First-principles data

According to DFT-r2SCAN, Ba2Ag2ZnO2Se2 (space group I4/mmm) has a per-atom electron population of the occupied Ag(4d) states of 9.9, a centroid of the occupied Ag 4d PDOS (E_VBM = 0) of -3.73 eV, a per-atom electron population of the occupied Ba(5p) states of 5.9, a centroid of the occupied Ba 5p PDOS (E_VBM = 0) of -11.84 eV, a per-atom electron population of the occupied Zn(3d) states of 9.9 and a centroid of the occupied Zn 3d PDOS (E_VBM = 0) of -6.11 eV.